Calculated properties

- ordered AlSb$_{0.5}$As$_{0.5}$ in P-4m2, #115, Cl incorporated on the As sublattice, chemically ordered alloy, elemental reservoirs (Δμ$_i$ = 0 for all species): r2SCAN+rVV10 with HSE06 band edges (remark: not checked against measurements) defect formation energy E^f for a mid-gap Fermi level 0.76 eV, favored charge state for the Fermi level at the gap center 2 e
- ordered In$_{0.25}$Al$_{0.75}$As in P-43m, #215, Pd incorporated on the Al sublattice, chemically ordered alloy, elemental reservoirs (Δμ$_i$ = 0 for all species): r2SCAN with HSE06 band edges (remark: not checked against measurements) defect formation energy E^f for a mid-gap Fermi level 2.38 eV, favored charge state for the Fermi level at the gap center -1 e
- ordered Mg$_{0.75}$Cd$_{0.25}$Te in P-43m, #215, Sn incorporated on the Mg sublattice, chemically ordered alloy, elemental reservoirs (Δμ$_i$ = 0 for all species): rev-vdW-DF2 with HSE06 band edges (remark: not checked against measurements) defect formation energy E^f for a mid-gap Fermi level 2.22 eV, favored charge state for the Fermi level at the gap center 0.00 e
- rock-salt lead monoselenide in Fm-3m, #225, Si incorporated on the Se sublattice, chemical potentials referenced to the elemental phases: r2SCAN+rVV10 with HSE06 band edges (remark: not checked against measurements) defect formation energy E^f for a mid-gap Fermi level 3.17 eV, favored charge state for the Fermi level at the gap center -2 e
- InAl3P4 in P-43m, C on P's site, an ordered alloy, with the pure elements as reservoirs: r2SCAN with HSE06 band edges (remark: not checked against measurements) defect formation energy E^f for a mid-gap Fermi level 2.35 eV, favored charge state for the Fermi level at the gap center -1 e
- BiSbTe$_3$ in P2/m, #10, Sr incorporated on the Sb sublattice, chemically ordered alloy, elemental reservoirs (Δμ$_i$ = 0 for all species): rev-vdW-DF2 with HSE06 band edges (remark: an unsure finite-size correction; not checked against measurements) defect formation energy E^f for a mid-gap Fermi level -2.82 eV, favored charge state for the Fermi level at the gap center -1 e
- zinc-blende ZnSe in F-43m, interstitial Ar, with the pure elements as reservoirs: HSE06 (remark: a lower state may be missing; not checked against measurements) defect formation energy E^f for a mid-gap Fermi level 4.12 eV, favored charge state for the Fermi level at the gap center 0.00 e, formation energy in the +2 charge state with the Fermi level at the valence band maximum 2.78 eV, formation energy in the 0 charge state with the Fermi level at the valence band maximum 4.12 eV
- ZnTe in F-43m, Nb on Zn's site, with the pure elements as reservoirs: r2SCAN+rVV10 with HSE06 band edges (remark: not checked against measurements) defect formation energy E^f for a mid-gap Fermi level 2.20 eV, favored charge state for the Fermi level at the gap center 1 e